Formula	Space group	Case	Method	Remark	Result
Be3 Mg3 Se5 Te1	P3m1	-	DFT (r2SCAN)	-	mh* (harmonic average over directions) 0.413 mₑ; Voigt–Reuss–Hill shear modulus 25.28 GPa; isotropic Young's modulus in the Voigt–Reuss–Hill (VRH) scheme 66.25 GPa; c11 94.87 GPa; c12 37.62 GPa
Cs1 I3 Li2	P-4m2	-	hybrid DFT (HSE06)	doubtful	mh* (harmonic average over directions) 1.526 mₑ
Na2 Se4 Sn1 Zn1	Fmm2	-	SOGGA	doubtful	mh* (harmonic average over directions) 0.639 mₑ
CH3GeNO	Pnma	at 2 GPa	r2SCAN+D3(BJ)	-	mh* (harmonic average over directions) 2.286 mₑ
Al1 As4 Ga5 P2	Pmm2	+3.6% shear strain between [010] and [001]	DFT (PBEsol)	-	mh* (harmonic average over directions) 0.151 mₑ; total energy per atom referenced to zero strain 5.057 meV/atom; stress in shear 2.063 GPa
Al1 Ge1 P1 S1	P3m1	on the lattice of AlPSiS	HLE16	-	mh* (harmonic average over directions) 0.845 mₑ
CO2-III	Cmce	at 2 GPa	DFT (LDA)	-	mh* (harmonic average over directions) 2.071 mₑ
Br1 I1 N2 Zr2	Pmm2	-	DFT (LDA)	doubtful	mh* (harmonic average over directions) 0.424 mₑ
C18H10Cl2	P-1	at 4 GPa	DFT (LDA)	-	mh* (harmonic average over directions) 1.942 mₑ
Bi1 Nb1 O4	Cmc21	+1% uniaxial strain along [100]	DFT (PBEsol)	-	mh* (harmonic average over directions) 1.401 mₑ; total energy per atom referenced to zero strain 1.156 meV/atom; longitudinal stress in uniaxial tension (+) or compression (−) 2.794 GPa
Mo1 O6 Sr1 Te1	P312	-	DFT (PBEsol)	-	mh* (harmonic average over directions) 1.467 mₑ
BrI	Cmcm	-3% biaxial strain in the (001) plane, other dimensions held	optPBE-vdW	doubtful: it relaxed to a cell whose proportions differ from the given one's by over 8%	mh* (harmonic average over directions) 0.489 mₑ; total energy per atom referenced to zero strain 5.342 meV/atom; direction-averaged in-plane stress σip (positive for tension) -0.636 GPa